Computed values

With PBEsol, we obtain for the (010) surface of Hf2ZrCN2 [Imm2] (4.5 Å film) a surface formation energy of 1.88 J/m^2.
With PET-MAD-S 1.6 (machine-learned potential), we obtain for the (001) face of face-centered cubic gold (4.1 Å thick) a surface formation energy of 1.12 J/m^2. Experimentally, Au (Fm-3m) has a mean surface energy of 1.41 J/m² (near melting point).
With optB88-vdW, we obtain for the (010) surface of ScGaAlN3 [Imm2] (8.8 Å film) (remark: doubtful: it includes the strain energy of another functional's geometry) a surface formation energy of 1.28 J/m^2.
With PBE+D3(BJ), we obtain for the (010) face of Ga2GeSiO7 [Cm] (4.1 Å thick) a surface formation energy of 1.85 J/m^2.
With PBE, we obtain for the (001) surface of B20 CoGe [P213] (6.8 Å film) (remark: doubtful: it includes the strain energy of another functional's geometry) a surface formation energy of 1.32 J/m^2.
Calculations on the (100) face of LuNi2B2C (lutetium nickel borocarbide) [I4/mmm] (3.5 Å thick) with PET-OMat-S (machine-learned potential) yield a surface formation energy of 2.06 J/m^2.
Calculations on the (100) face of Ni2GaSb [Pmn21] (3.7 Å thick) with PBEsol yield a surface formation energy of 1.22 J/m^2.
With PBEsol, we obtain for the (110) face of Ti4AgCu [P4/mmm] (4.1 Å thick) a surface formation energy of 2.00 J/m^2.
Calculations on the (010) face of SrCl2 (strontium chloride) [Pnnm] (6.6 Å thick) with PET-OMAD-S (machine-learned potential) yield a surface formation energy of 0.25 J/m^2.
With LDA, we obtain for the (110) face of PtSn4 [Ccce] (11.2 Å thick) (remark: doubtful: it includes the strain energy of another functional's geometry) a surface formation energy of 0.81 J/m^2.
Calculations on the (100) surface of PtPdSn8 [C222] (13.1 Å film) with LDA (remark: doubtful: it includes the strain energy of another functional's geometry) yield a surface formation energy of 0.95 J/m^2.
With CHGNet 0.3.0 (machine-learned potential), we obtain for the (100) surface of Mg5Se2Te3 [C2/m] (18.3 Å film) a surface formation energy of 0.14 J/m^2.
With PET-OMat-S (machine-learned potential), we obtain for the (100) face of Sc2InN3 [C2/m] (14.2 Å thick) a surface formation energy of 2.01 J/m^2.
Calculations on the (11-20) face of CdZnO2 [R3m] (5.1 Å thick) with PET-OMat-S (machine-learned potential) yield a surface formation energy of 0.70 J/m^2.
Calculations on the (110) face of ZrTi2N2O [I4mm] (8.7 Å thick) with PET-OMat-S (machine-learned potential) yield a surface formation energy of 0.93 J/m^2.
With PBEsol, we obtain for the (110) face of AlN (aluminum nitride) [Fm-3m] (21.5 Å thick) a surface formation energy of 3.42 J/m^2.
With r²SCAN, we obtain for the (100) face of GaSb (gallium antimonide) [I-4m2] (13.6 Å thick) a surface formation energy of 0.42 J/m^2.
Calculations on the (11-20) surface of WSiC2 [R3m] (6.2 Å film) with PBEsol (remark: doubtful: it includes the strain energy of another functional's geometry) yield a surface formation energy of 2.30 J/m^2.
With PET-OMat-S (machine-learned potential), we obtain for the (100) face of YMnAl [P4/nmm] (10.5 Å thick) a surface formation energy of 1.31 J/m^2.
Calculations on the (010) surface of CoPdNi2 [C2/m] (7.8 Å film) with EAM (force field) yield a surface formation energy of 1.92 J/m^2.
With LDA, we obtain for the (010) surface of HfSiO4 [Cmmm] (9.8 Å film) (remark: doubtful: it includes the strain energy of another functional's geometry) a surface formation energy of 1.75 J/m^2.
Calculations on the (010) face of TiTaGe2 [Amm2] (4.5 Å thick) with PET-OMat-S (machine-learned potential) (remark: doubtful) yield a surface formation energy of 1.39 J/m^2.
Calculations on the (11-20) face of HfMoN2 [P-6m2] (5.5 Å thick) with LDA (remark: doubtful: it includes the strain energy of another functional's geometry) yield a surface formation energy of 1.47 J/m^2.
With MEAM (force field), we obtain for the (100) face of NiCu [C2/m] (8.1 Å thick) a surface formation energy of 1.33 J/m^2.